Calculated properties

Task: estimate the RPBE//rev-vdW-DF2 result for the reaction Ta(N(CH3)2)2(NH2)* → Ta(HN(CH3)2)(N(CH3)2)(NH)* on N-terminated ε-TaN(10-11).
Answer: activation barrier from the adsorbed reactant 1.24 eV

Q: What does r2SCAN+rVV10//rev-vdW-DF2 give for CH<sub>3</sub>CHCH<sub>2</sub>(a) → CH<sub>2</sub>CHCH<sub>2</sub>(a) + H(a) on the Mo(111) facet (remark: the same calculation in rev-vdW-DF2 missed its lab check)?
A: The activation barrier from the adsorbed reactant is 0.27 eV and the energy of the transition state relative to the gas-phase reactant is -1.50 eV.

Task: estimate the optB88-vdW//rev-vdW-DF2 result for CHOH(a) → HCO(a) + H(a) on the Ru(10-11) facet (remark: the same calculation in rev-vdW-DF2 missed its lab check).
Answer: activation barrier from the adsorbed reactant 0.67 eV

Task: estimate the RPBE//rev-vdW-DF2 result for splitting of cyclo[CH(SiH<sub>3</sub>)CHCHCHCH]* into cyclopentadienyl* and SiH<sub>3</sub>* on C54-type TiSi<sub>2</sub>(111) with Si termination (remark: the reactant is unbound in this method, so this means little).
Answer: activation barrier from the adsorbed reactant 0.50 eV

Task: estimate the rev-vdW-DF2 result for the reaction cyclo[CH(SiH)CHCHCHCH]* → cyclo[CH(Si)CHCHCHCH]* + H* on Ni/Si-terminated NiSi(010) (axes b < a < c) (remark: this method missed its lab check).
Answer: activation barrier from the adsorbed reactant 0.63 eV

Task: estimate the rev-vdW-DF2 result for the reaction SiH2N(CH3)2* → SiHN(CH3)2* + H* on Si-terminated ZrSi2(021) (axes c < a < b) (remark: this method missed its lab check).
Answer: activation barrier from the adsorbed reactant 0.45 eV

Q: What does optB88-vdW//rev-vdW-DF2 give for RhF* → Rh* + F* on N-precovered Rh(111) (6.0 N/nm²) (slab area 1.01 × 10⁻¹⁴ cm² per cell) (remark: the same calculation in rev-vdW-DF2 missed its lab check on clean surfaces' barriers; the layer has a lower arrangement that the search missed)?
A: The activation barrier from the adsorbed reactant is 0.77 eV, the reverse activation barrier from the separately adsorbed products is 0.38 eV and the energy of the transition state less that on the clean surface, both relative to the gas is 0.08 eV.

Q: What does r2SCAN+rVV10//rev-vdW-DF2 give for the bond-breaking step that turns adsorbed Al(CH<sub>3</sub>)<sub>3</sub>Br into adsorbed Al(CH<sub>3</sub>)<sub>3</sub> plus bromine adatom on Al/Sc-terminated Al<sub>3</sub>Sc(111) (remark: the same calculation in rev-vdW-DF2 missed its lab check; an adsorbate has partly split)?
A: The activation barrier from the adsorbed reactant is 0.06 eV.

Q: What does optB88-vdW//rev-vdW-DF2 give for breakdown of CF<sub>2</sub>CO already adsorbed on iridium (211) into CF<sub>2</sub>* and CO* (remark: the same calculation in rev-vdW-DF2 missed its lab check)?
A: The activation barrier from the adsorbed reactant is 0.07 eV and the energy of the transition state relative to the gas-phase reactant is -3.21 eV.

Q: What does rev-vdW-DF2 give for surface decomposition of CNH<sub>2</sub>* to CNH* + H* on the Al termination of Al<sub>3</sub>Ti(110) (remark: this method missed its lab check)?
A: The activation barrier from the adsorbed reactant is 1.20 eV.

Q: What does optB88-vdW//rev-vdW-DF2 give for SiCl<sub>2</sub>F<sub>2</sub>* -> SiClF<sub>2</sub>* + Cl* on RhSi(011) with the MnP structure, Si-terminated, in the b < a < c setting (remark: the same calculation in rev-vdW-DF2 missed its lab check)?
A: The activation barrier from the adsorbed reactant is 0.81 eV and the energy of the transition state relative to the gas-phase reactant is 0.33 eV.

Task: estimate the rev-vdW-DF2 result for surface decomposition of MoO<sub>2</sub>I* to MoOI* + O* on the Si termination of Mo<sub>3</sub>Si(110) (remark: this method missed its lab check).
Answer: activation barrier from the adsorbed reactant 0.81 eV

Q: What does optB88-vdW//rev-vdW-DF2 give for the reaction Pt(cod)* → Pt(cyclo[CH2CH2CHCHCH2CHCHCH])* + H* on Si-terminated PtSi(011) (axes b < a < c) (cod: 1,5-cyclooctadiene) (remark: the same calculation in rev-vdW-DF2 missed its lab check)?
A: The activation barrier from the adsorbed reactant is 1.12 eV.

Task: estimate the r2SCAN+rVV10//rev-vdW-DF2 result for the reaction Al(CH3)Cl2* → AlCl2* + CH3* on Al/Ni-terminated NiAl(110) (remark: the same calculation in rev-vdW-DF2 missed its lab check).
Answer: activation barrier from the adsorbed reactant 0.73 eV and energy of the transition state relative to the gas-phase reactant -0.96 eV

Task: estimate the rev-vdW-DF2 result for the reaction CHNH* → CH* + NH* on Co(0001) (remark: this method missed its lab check; the saddle has no imaginary mode on a rigid slab).
Answer: activation barrier from the adsorbed reactant 0.80 eV

Task: estimate the optB88-vdW//rev-vdW-DF2 result for the decomposition of adsorbed (CH3)2NNH2 to adsorbed N(CH3)2 and NH2 over the Mo/N-terminated (001) surface of β-Mo2N (remark: the same calculation in rev-vdW-DF2 missed its lab check).
Answer: activation barrier from the adsorbed reactant 0.17 eV and energy of the transition state relative to the gas-phase reactant -1.73 eV